DFT results

| Crystal | Case | Theory | Remark | Result |
|---|---|---|---|---|
| fcc Cu Σ3(111)[1-10] symmetrical tilt grain boundary with Na solute | one solute atom per 0.66 nm² | DFT-r2SCAN | not checked against measurements | ΔE_seg,FS from substitutional bulk Cu, minimum-energy site on either fracture surface, negative if bound -2.59 eV |
| interfacial La in the Cu(111)/N-TiN(111) coincidence interface (N-terminated TiN) | one solute atom per 0.66 nm², matched at 4:3 surface cells, rotated by 30°, TiN strained by -2.4% and -2.4% | DFT-r2SCAN | not checked against measurements; an idealized interface, with no sites tried inside the TiN; may depend strongly on the coverage; the two sides sheared, so it depends on the coverage | free-surface segregation energy of a solute from a substitutional site in bulk Cu to the TiN fracture surface (negative if bound) -7.45 eV |
| Cr at the coincidence interface of Cu(111) with bcc Ta(110) | one solute atom per 0.78 nm², matched at 14:10 surface cells, rotated by 10.2°, Ta strained by 3.1% and -2.7% | DFT-r2SCAN | not checked against measurements; an idealized interface, with no sites tried inside the Ta; the conductor would break within itself first | surface segregation energy E_seg^surf relative to substitution in bulk Cu, solute on the Cu fracture surface (negative if bound) -0.10 eV |
| Cr at the coincidence interface of Cu(111) with Ru(0001) | one solute atom per 0.72 nm², matched at 13:12 surface cells, rotated by 16.1°, Ru strained by -2.7% and -2.7% | DFT-r2SCAN | not checked against measurements; an idealized interface, with no sites tried inside the Ru; the conductor would break within itself first | FS segregation energy on the Ru side of the fracture (reference: substitutional solute in bulk Cu, negative = bound) 0.02 eV |